Calculations on a pair made of H at an interstitial site and O-site N (H$_\text{i}$–N$_\text{O}$) in baddeleyite (ZrO$_2$) (charge +1, spin 1/2, on the O site with 3 Zr at a mean 2.09 Å, about C1 symmetry, nucleus: Zr with 6 O at 2.10 to 2.22 Å, 1 N at 2.22 Å and 1 H at 2.38 Å, 2.22 Å from the atom with the most spin) with HSE06 (remark: this charge is never the stable one; the isotropic part is numerically unsure by about 3 MHz; the isotropic part lacks core polarization) yield a ⁹¹Zr isotropic hyperfine coupling constant of 4.24 MHz.